r²SCAN with spin–orbit coupling + Boltzmann transport with a constant relaxation time gives ZrNi2Al5 (space group I4/mmm) (r2SCAN structure) (remark: the same calculation in r2SCAN missed its lab check on Hall coefficients for a constant mean free path; so anisotropic that a polycrystal's value can lie far from the mean) an initial slope dρ_H/dB of the ordinary Hall resistivity for B ∥ a at 295 K (negative if electron-like) of 1.79 ×10⁻¹⁰ m³/C, a 295 K low-field ordinary Hall coefficient (B along c, electrons negative, holes positive) of -0.080 ×10⁻¹⁰ m³/C and an ordinary ⟨R_H⟩ (295 K, B → 0, orientation average) of 1.17 ×10⁻¹⁰ m³/C. HSE06 + Boltzmann transport with a constant mean free path predicts that C54 titanium digermanide (space group Fddd) (r2SCAN structure, axes a < b < c) (remark: the same calculation in r2SCAN missed its lab check; the mean Hall coefficient's sign depends on the scattering that is assumed) has an initial slope dρ_H/dB of the ordinary Hall resistivity for B ∥ a at 295 K (negative if electron-like) of 2.16 ×10⁻¹⁰ m³/C, an ordinary R_H (B ∥ b, B → 0, 295 K) of 1.74 ×10⁻¹⁰ m³/C, a 295 K low-field ordinary Hall coefficient (B along c, electrons negative, holes positive) of 0.344 ×10⁻¹⁰ m³/C and an ordinary ⟨R_H⟩ (295 K, B → 0, orientation average) of 1.41 ×10⁻¹⁰ m³/C. LAK + Boltzmann transport with a constant relaxation time predicts that B1 tantalum(IV) carbide (r2SCAN structure) (remark: the same calculation in r2SCAN missed its lab check on Hall coefficients for a constant mean free path) has an ordinary Hall coefficient R_0 in the weak-field limit at 295 K (negative for electron-like carriers) of -1.06 ×10⁻¹⁰ m³/C. HSE06 + Boltzmann transport with a constant relaxation time gives orthorhombic Lu5Au2Te2 (space group Cmce) (r2SCAN structure, axes b < c < a) (remark: the same calculation in r2SCAN missed its lab check on Hall coefficients for a constant mean free path; without dispersion, so weakly bound layers or chains may lie too far apart; so anisotropic that a polycrystal's value can lie far from the mean) an initial slope dρ_H/dB of the ordinary Hall resistivity for B ∥ a at 295 K (negative if electron-like) of -0.767 ×10⁻¹⁰ m³/C, an ordinary R_H (B ∥ b, B → 0, 295 K) of -10.8 ×10⁻¹⁰ m³/C, a 295 K low-field ordinary Hall coefficient (B along c, electrons negative, holes positive) of 20.0 ×10⁻¹⁰ m³/C and an ordinary ⟨R_H⟩ (295 K, B → 0, orientation average) of 2.82 ×10⁻¹⁰ m³/C. r²SCAN with spin–orbit coupling + Boltzmann transport with a constant relaxation time predicts that tetragonal Li2PdH2 (space group I4/mmm) (r2SCAN structure) (remark: the same calculation in r2SCAN missed its lab check on Hall coefficients for a constant mean free path; so anisotropic that a polycrystal's value can lie far from the mean) has an initial slope dρ_H/dB of the ordinary Hall resistivity for B ∥ a at 295 K (negative if electron-like) of -4.25 ×10⁻¹⁰ m³/C, a 295 K low-field ordinary Hall coefficient (B along c, electrons negative, holes positive) of -6.09 ×10⁻¹⁰ m³/C and an ordinary ⟨R_H⟩ (295 K, B → 0, orientation average) of -4.87 ×10⁻¹⁰ m³/C. r²SCAN + Boltzmann transport with a constant mean free path predicts that rhombohedral SrCu2Ga (space group R-3m) (r2SCAN structure) (remark: this method missed its lab check; the mean Hall coefficient's sign depends on the scattering that is assumed; so anisotropic that a polycrystal's value can lie far from the mean) has an initial slope dρ_H/dB of the ordinary Hall resistivity for B ∥ a at 295 K (negative if electron-like) of 0.579 ×10⁻¹⁰ m³/C, a 295 K low-field ordinary Hall coefficient (B along c, electrons negative, holes positive) of 2.14 ×10⁻¹⁰ m³/C and an ordinary ⟨R_H⟩ (295 K, B → 0, orientation average) of 1.10 ×10⁻¹⁰ m³/C. PBEsol + Boltzmann transport with a constant mean free path predicts that CsCl-type LuMg (r2SCAN structure) (remark: the same calculation in r2SCAN missed its lab check; the mean Hall coefficient's sign depends on the scattering that is assumed) has an ordinary Hall coefficient R_0 in the weak-field limit at 295 K (negative for electron-like carriers) of 0.908 ×10⁻¹⁰ m³/C. r²SCAN with spin–orbit coupling + Boltzmann transport with a constant relaxation time gives orthorhombic molybdenum digermanide (r2SCAN structure, axes b < a < c) (remark: the same calculation in r2SCAN missed its lab check on Hall coefficients for a constant mean free path; a component's sign depends on the scattering that is assumed) an initial slope dρ_H/dB of the ordinary Hall resistivity for B ∥ a at 295 K (negative if electron-like) of 5.20 ×10⁻¹⁰ m³/C, an ordinary R_H (B ∥ b, B → 0, 295 K) of -77.7 ×10⁻¹⁰ m³/C, a 295 K low-field ordinary Hall coefficient (B along c, electrons negative, holes positive) of -59.6 ×10⁻¹⁰ m³/C and an ordinary ⟨R_H⟩ (295 K, B → 0, orientation average) of -44.0 ×10⁻¹⁰ m³/C.